## monoclinic TiWZr2Si4 [Pm]
hybrid DFT (HSE06) results
remark: doubtful: it includes the strain energy of another functional's geometry
E_form: -0.65 eV/atom

## tetragonal Rh3V2Mg [P4/mmm]
DFT-PBEsol results
E_form: -0.40 eV/atom

## Mn8CN [Fm-3m]
DFT (LDA) results
remark: doubtful: it includes the strain energy of another functional's geometry
E_form: 0.42 eV/atom

## CaIrAs [P-6m2]
hybrid DFT (HSE06) results
remark: doubtful: it includes the strain energy of another functional's geometry
E_form: -0.76 eV/atom

## HgZn3S3Te [R3m]
DFT (r2SCAN) results
E_form: -0.64 eV/atom

## tetragonal Pt3Pd5Si4 [I-42m]
MACE-MPA-0 (machine-learned potential) results
E_form: -0.68 eV/atom

## orthorhombic ordered KLi2P0.5Sb0.5 [Pmm2]
DFT-PBEsol results
E_form: -0.55 eV/atom

## ZrGa [P4/mmm]
PET-OMAD-S (machine-learned potential) results
E_form: -0.58 eV/atom

## tetragonal Pd2VTiSi4 [P4/mmm]
DFT (r2SCAN) results
E_form: -0.38 eV/atom

## tetragonal AlNiMn [P4/nmm]
DFT (LDA) results
E_form: -0.39 eV/atom

## Ge5S3Se2 [Immm]
DFT (r2SCAN) results
remark: doubtful: it includes the strain energy of another functional's geometry
E_form: -0.15 eV/atom

## trigonal ReTiS3Se [P3m1]
rVV10 results
E_form: -0.78 eV/atom

## rhombohedral ordered Cd0.4Zn0.6S0.4Se0.6 [R3m]
DFT (r2SCAN) results
E_form: -0.82 eV/atom

## orthorhombic AgLaMgSiGe [C222_1]
DFT (r2SCAN) results
E_form: -0.54 eV/atom

## hexagonal Al3CuY3Ge2 [P-62m]
DFT-PBEsol results
E_form: -0.72 eV/atom

## orthorhombic VSnTa2S8 [Pmm2]
rVV10 results
E_form: -0.80 eV/atom

## monoclinic Mo2YLaN6 [Pm]
DFT (r2SCAN) results
E_form: -1.07 eV/atom

## cubic MoV2Nb [F-43m]
PET-OMAD-S (machine-learned potential) results
E_form: -0.03 eV/atom

## tetragonal Sr2TeH2 [I4/mmm]
DFT-PBEsol results
E_form: -1.06 eV/atom

## hexagonal CoMnGe [P6_3/mmc]
hybrid DFT (HSE06) results
E_form: -0.15 eV/atom

## Mg2CdTi3Ru3Ir3 [Imm2]
AM05 results
E_form: -0.39 eV/atom

## tetragonal WCaSrBaO6 [I-4]
DFT (r2SCAN) results
E_form: -3.08 eV/atom

## hexagonal ZrBaSe2 [P6_3/mmc]
DFT-PBEsol results
E_form: -1.50 eV/atom

## trigonal Sn2BaTe3 [P-3m1]
DFT (r2SCAN) results
E_form: -0.82 eV/atom